DFT results

OH-terminated amorphous SiO2 (4.1 OH nm⁻²), reaction OH* + EtSH → SEt* + H2O (EtSH = ethanethiol), 1.45 nm² supercell, gas pressure 10 Pa
functional: transition-state theory on HSE06-D3(BJ)//r²SCAN+rVV10
remark: r2SCAN+rVV10 missed its lab check on sticking probabilities; one patch of a glass that a learned potential made; the slab has a lower form
log10 of the net rate per site in s⁻¹, ignoring competing reactions (150 °C): -12.3
log10 of the net rate per site in s⁻¹, ignoring competing reactions (250 °C): -10.0
log10 of the net rate per site in s⁻¹, ignoring competing reactions (350 °C): -8.5
log10 of the net rate per site in s⁻¹, ignoring competing reactions (450 °C): -7.3

clean molybdenum (110) surface, reaction Hf(NMe2)4 → C8H23HfN4* + H* (by C-H scission; Hf(NMe2)4 = tetrakis(dimethylamido)hafnium) at a full inhibitor layer of bis(dimethylamino)dimethylsilane (bound by SiMe2(NMe2)2 → SiC6H17N2* + ½ H2; 2.0 per nm²), 1.54 nm² supercell, gas pressure 10 Pa
functional: transition-state theory on rev-vdW-DF2//r²SCAN+rVV10
remark: not checked against measurements; a product has no bond to the surface, and might desorb; an unconfirmed saddle; assumes that the H is carried off; the inhibitors move aside, over an unknown barrier; with estimated vibrations
log10 of the net rate per site in s⁻¹, ignoring competing reactions (150 °C): -18.5
log10 of the net rate per site in s⁻¹, ignoring competing reactions (250 °C): -16.1
log10 of the net rate per site in s⁻¹, ignoring competing reactions (350 °C): -14.5

[Ga(C6H4O2)2(H2O)]- in aqueous media, trigonal bipyramidal, singlet, ligand bound by 4 phenolic O; ligand, in any protonation state: catecholate
functional: B3LYP-D4/C-PCM with no outer waters
highest harmonic wavenumber: 3803 cm-1

diamond cubic Si, O at an interstitial site neighboring N at an interstitial site, charge -1, Cs symmetry, local vibrational mode: the 4th highest of 5
functional: DFT-r2SCAN
harmonic wavenumber: 645 cm-1
harmonic wavenumber (¹⁸O in place of ¹⁶O at the defect's O): 639 cm-1

RuH(PF2)2(PF3)(a) → Ru(PF2)2(PF3)(a) + H(a) on the Ru(0001) facet
functional: harmonic transition-state theory on RPBE//rev-vdW-DF2
remark: a ligand is bound by another atom than usual
log10 of the backward rate constant in s⁻¹ (300 °C, per site at unit coverages): 12.5

a Ga dangling bond (backed by three As) near the interface of HfO2 on GaAs(110), 1.0 Å into the GaAs from interface 2, the lower (110) face of GaAs against HfO2, total charge 0, reaction: Ga• + H2 → Ga-H + H
functional: r²SCAN + harmonic transition-state theory
remark: one path at one site in one model; the released atom ends up bonded, not free; only H's modes are counted; no tunnelling; not checked against measurements
kinetic isotope effect on the forward rate, hydrogen over deuterium (at 125 °C): 4.3
kinetic isotope effect on the forward rate, hydrogen over deuterium (at 400 °C): 2.7
kinetic isotope effect on the reverse rate, hydrogen over deuterium (at 125 °C): 3.2
kinetic isotope effect on the reverse rate, hydrogen over deuterium (at 400 °C): 2.1

(111)-oriented CoSi2 with a bare surface ending in the atomic planes Si, Co, Si, Cl atom (in Cl3Zr; bonded to Zr, and to Si of the surface; one of 2 alike) of reacted ZrCl4 (split into Cl3Zr (on Co and Si) and Cl (on Co and Si)), adsorbate coverage of 0.91 per nm²
functional: r²SCAN ΔSCF on r²SCAN+rVV10 geometries
remark: not checked against measurements; other products may be lower
core-level Cl 2p3/2 binding-energy shift (relative to Cl bonded to Zr in gaseous ZrCl4, after adding the adsorbate-free surface's work function): -1.97 eV
initial-state part of the Cl 2p3/2 shift (relative to Cl bonded to Zr in gaseous ZrCl4, after adding the adsorbate-free surface's work function): 0.68 eV
final-state (screening) part of the Cl 2p3/2 shift (relative to Cl bonded to Zr in gaseous ZrCl4, after adding the adsorbate-free surface's work function): -2.65 eV

gas-phase reaction Ta(NtBu)(NMe2)3 + NH3 → Ta(NtBu)(NH2)(NMe2)2 + HNMe2
functional: transition-state theory on r²SCAN-D4//PBE0-D3(BJ)
remark: not checked against measurements; the barrier from the reactants' complex may be much higher
log10 of the rate per molecule in s⁻¹ under 100 Pa of the co-reactant (200 °C): -0.6
log10 of the rate per molecule in s⁻¹ under 100 Pa of the co-reactant (300 °C): -0.1
log10 of the rate per molecule in s⁻¹ under 100 Pa of the co-reactant (400 °C): 0.3

amorphous 1:3:6 indium-gallium-zinc oxide, Ga atom (bonded to 4 O; 3.69 Å from the defect) at an O vacancy holding one H (charge +1; as H on metal; the missing O was bonded to 1 Ga and 2 Zn; nearest metals Ga at 1.8 Å, Zn at 1.9 Å, Zn at 2.3 Å, Zn at 2.6 Å and Ga at 3.3 Å)
functional: DFT-r2SCAN
remark: not checked against measurements; a learned potential made the glass; without the cell's charged background, about 0.2 eV higher per unit of positive charge; with the core hole its sign may differ
initial-state Ga 1s binding-energy shift (relative to its element's mean in the defect-free film): -0.29 eV
initial-state Ga 1s binding-energy shift (relative to the same atom without the defect): 0.17 eV

gas-phase negative ion formation via e⁻ + OsI2 → OsI⁻ + I
functional: B2GP-PLYP-D3(BJ)//ωB97X-D3(BJ)
remark: not checked against measurements; includes a large, rough spin-orbit shift
thermochemical threshold energy at 0 K: 1.17 eV

H3O⁺-promoted hydrolysis of the Si–N bond of the Si3N4 model cluster Si(NH2)3-N(SiH3)2 in water, associative pathway, 3 additional explicit waters, etchant concentration 1 mol/L
functional: DLPNO-CCSD(T)/CBS//B3LYP-D4 plus ωB97M-V/SMD solvation
remark: this method missed its lab check
Gibbs energy of the third intermediate relative to the separated reactants (adduct, 25 °C): -94.4 kJ/mol
Gibbs energy of the fourth intermediate relative to the separated reactants (adduct, 25 °C): -14.1 kJ/mol
Gibbs energy of the fifth transition state relative to the separated reactants (H transfer, 25 °C): -8.6 kJ/mol
Gibbs energy of the fifth intermediate relative to the separated reactants (adduct, 25 °C): -27.0 kJ/mol
Gibbs energy of the sixth transition state relative to the separated reactants (Si-N breaks, 25 °C): -21.1 kJ/mol
Gibbs energy of the product complex relative to the separated reactants (25 °C): -104.3 kJ/mol

reaction (Cp)* → cyclo[CCHCHCHCH]* + H* on Ni-terminated δ-Ni2Si(100) (axes b < a < c)
functional: harmonic transition-state theory on RPBE//rev-vdW-DF2
log10 of the forward rate constant in s⁻¹ (200 °C): 2.1
log10 of the forward rate constant in s⁻¹ (300 °C): 3.9
log10 of the forward rate constant in s⁻¹ (400 °C): 5.2
log10 of the backward rate constant in s⁻¹ (300 °C, per site at unit coverages): 9.2

monoclinic HfO2 in P2_1/c, oxygen–hafnium divacancy, charge -1, spin 1/2, on the O site with 3 Hf at a mean 2.08 Å, about C1 symmetry, nucleus: Hf with 7 O at 2.01 to 2.26 Å, 2.12 Å from the atom with the most spin
functional: DD-PBE0 on HSE06 geometries
remark: this charge is never the stable one; the isotropic part lacks core polarization
isotropic ¹⁷⁷Hf hyperfine coupling a: -21.8 MHz
axial ¹⁷⁷Hf hyperfine coupling b (A∥ = a + 2b): -0.87 MHz

rearranged hydroxylated hexagonal La2O3(0001) surface with OH groups, after substitution of F for 2.5 OH per nm², surface area of 1.20 nm² per cell
functional: rev-vdW-DF2//r²SCAN+rVV10
shift of the vacuum level from the unmodified surface (against the potential deep in the slab): -0.08 eV

GaInO4Zn in P2/m, H at an interstitial site neighboring a vacancy on the Ga sublattice, Ga and Zn ordered in rows, charge -1, spin 1/2, about C1 symmetry, nucleus: In with 6 O at 2.12 to 2.26 Å, 4.76 Å from the atom with the most spin
functional: DFT-HSE06
remark: this charge is never the stable one
quadrupole coupling eQVzz/h of ¹¹⁵In: 185 MHz
field-gradient asymmetry η: 0.55
net spin on the atom (in its Voronoi cell): 0.000 electrons

Co(CH2CHCH) adsorbed on Co/Si-terminated CoSi(100)
functional: rev-vdW-DF2
shortest bond from adsorbate Co to surface Si: 2.19 Å
shortest bond from adsorbate Co to surface Co: 2.53 Å
shortest bond from adsorbate C to surface Co: 1.92 Å
longest Co-C bond length within the adsorbate: 2.11 Å
longest C-H bond length within the adsorbate: 1.10 Å
longest C-C bond length within the adsorbate: 1.42 Å

Ni4SiY in Cmmm, in the setting with a < b
functional: DFT-PBEsol
remark: not checked against measurements
product ρλ of resistivity and mean free path (constant mean free path, along a): 14.3 ×10⁻¹⁶ Ω m²
product ρλ of resistivity and mean free path (constant mean free path, along b): 9.31 ×10⁻¹⁶ Ω m²
product ρλ of resistivity and mean free path (constant mean free path, along c): 10.1 ×10⁻¹⁶ Ω m²
product ρλ of resistivity and mean free path (constant mean free path, averaged over directions): 10.8 ×10⁻¹⁶ Ω m²

HfO2, polar orthorhombic Pca21 structure, O sublattice 3.12% vacant with no charge compensation, epitaxial (001) film, -2% in-plane biaxial strain, Hf32O62 supercell, single domain, 1 = long axis, 3 = direction of P with fluorite as reference
functional: DFT (LDA)
remark: not checked against measurements
piezoelectric constant d33,f of a clamped film (along its normal): -3.09 pm/V

bare (001) surface of C54-TiSi2, O atom (in OH; bonded to H, and to Si and Ti of the surface; donating an H bond to O) of reacted H2O2 (split into OH (on Ti) and OH (on Si and Ti)), adsorbate coverage of 0.64 per nm²
functional: r²SCAN+rVV10
remark: the thin slab distorts; the surface is metastable, as it has a lower form; other products may be lower
bond length O-H: 0.99 Å
bond length O-Si (to the surface): 1.73 Å
bond length O-Ti (to the surface): 2.17 Å
hydrogen-bond length from H to its acceptor (donated to O): 1.78 Å
height above the adsorbate-free surface's top heavy atom: 1.1 Å

gaseous ZnMe2(py)⁺, doublet, cation of: dimethyl(pyridine)zinc
functional: ωB97X-D3(BJ)
zero-point energy: 4.392 eV

AlN glass, reaction Al-N + NH3 → Al-NH2 + H-N of one molecule with one Al-N bond, at one 1.84 Å bond picked as typical, with the attacked Al bonded to 4 N, and the leaving N to 4 Al at angles of 85°, 126° and 129° to the bond, at the transition state
functional: r²SCAN+rVV10
remark: a learned potential made the glass; other bonds change too; the attacked bond doesn't fully break
imaginary wavenumber with the rest of the glass held still: 1206 cm-1
distance from the attacked Al to the leaving N: 1.92 Å
distance from the attacked Al to the molecule's N: 2.35 Å
distance from the molecule's N to the transferred H: 1.33 Å
distance from the leaving N to the transferred H: 1.32 Å

atomic boron adsorbed on Al-terminated Al3Ti(110)
functional: rev-vdW-DF2
remark: the surface itself rearranges
net Bader charge on the adsorbate: -2.23 e
work function change on adsorption (one adsorbate per 1.4 nm²): -0.09 eV
highest harmonic wavenumber of the adsorbate: 677 cm-1

amorphous 4:2:3 indium-gallium-zinc oxide, O atom (bonded to 1 In, 1 Ga and 1 Zn; 2.95 Å from the defect) at an O vacancy holding two H (charge +2; as one H on metal and a hydroxyl; the missing O was bonded to 3 In and 1 Zn; nearest metals In at 2.0 Å, Zn at 2.1 Å, In at 2.3 Å, In at 2.7 Å and Ga at 3.1 Å)
functional: DFT-r2SCAN
remark: such values missed their lab check; a learned potential made the glass
quadrupole coupling C_Q of ¹⁷O: 5.30 MHz
field-gradient asymmetry η: 0.48

gas-phase reaction SiH3(OSiMe3) → SiH3 + OSiMe3
functional: ωB97M(2)//PBE0-D3(BJ)
remark: not checked against measurements
bond dissociation enthalpy at 298 K: 538.1 kJ/mol

calcium-doped Hf0.5Zr0.5O2 in the polar Pca2_1 phase, Ca on 3.12% of cation sites with compensating V_O on 1.56% of O sites, biaxially strained (-2%) (001) film, single Zr16Hf15CaO63 SQS, coherent polarization reversal by exchange of the polar and nonpolar spacer layers
functional: DFT (LDA)
remark: not checked against measurements
switching barrier: 52.1 meV per formula unit
energy of the reversed state relative to the start, with the dopants left in place: 25.1 meV per formula unit
spontaneous polarization (half the charge switched along c): 56.5 μC/cm²

otherwise clean GaN(10-10), reaction Cl* + H* → HCl(g) (recombinative desorption) at two bonded surface atoms (Ga-Cl and N-H), 1.32 nm² cell
functional: RPBE//r²SCAN+rVV10
remark: r2SCAN+rVV10 missed its lab check on barriers; no saddle was found
activation barrier: 2.52 eV

β-Si3N4 in P63/m, Sn on Si's site, charge -2, Sn relaxed off the site, like an interstitial beside a vacancy, no free-carrier scattering, 1e20 defects/cm³, averaged over directions
functional: HSE06 (partly with r²SCAN force constants) + T-matrix and Boltzmann transport
remark: the same calculation in r2SCAN missed its lab check on dopants that give free carriers; this method makes the pure crystal's conductivity far too high
lattice thermal conductivity at 300 K (with only the defect's mass change): 85.8 W/(m K)

CH3CHCHC(a) → CH2CHCHC(a) + H(a) on the Al-terminated (001) face of θ-CuAl2
functional: RPBE//rev-vdW-DF2
remark: not checked against measurements
reaction energy (each species adsorbed separately): 0.29 eV

CSi in P6_3mc, 4H, (10-10)[0001] shear, all other stress components relaxed
functional: DFT-r2SCAN
distance between the Si-C neighbours that the load stretches most (at 17.5% shear strain): 1.993 Å
distance between the Si-C neighbours that the load stretches most (at 21% shear strain): 2.031 Å
distance between the Si-C neighbours that the load stretches most (at 24.5% shear strain): 2.078 Å
distance between the Si-C neighbours that the load stretches most (at 28% shear strain): 2.150 Å
distance between the Si-C neighbours that the load stretches most (at 29.8% shear strain): 2.238 Å

the reaction CFO* → CF* + O* on Ir(211)
functional: rev-vdW-DF2
remark: not checked against measurements
reaction energy (each species adsorbed separately): -0.08 eV

gaseous Hf(OH)2⁺, doublet, cation of: dihydroxohafnium
functional: ωB97X-D3(BJ)
Hf-O distance (center to ligand): 1.851 Å
O-Hf-O angle: 115 degrees

clean tungsten (110) surface, reaction WCl5 → WCl4* + Cl* at a full inhibitor layer of bis(dimethylamino)dimethylsilane (bound by SiMe2(NMe2)2 → SiC4H12N* + C2H6N*; 1.3 per nm²), 1.48 nm² supercell, gas pressure 10 Pa
functional: transition-state theory on r²SCAN+rVV10
remark: not checked against measurements; from a constrained structure, not a true saddle; the adsorbed precursor is ionized, so this holds only at about one per cell; the rate leaves out the wait in a deeper state, so may be far too fast; the top may be a constrained point on the way into the layer; with estimated vibrations
log10 of the net rate per site in s⁻¹, ignoring competing reactions (250 °C): 4.1
log10 of the net rate per site in s⁻¹, ignoring competing reactions (400 °C): 4.0
log10 of the net rate per site in s⁻¹, ignoring competing reactions (550 °C): 4.0